Simulation summary

Task: estimate the r2SCAN+U result for Li2CaTiO4 (space group I-42m).
Answer: total magnetic moment per atom 0.00 μ_B/atom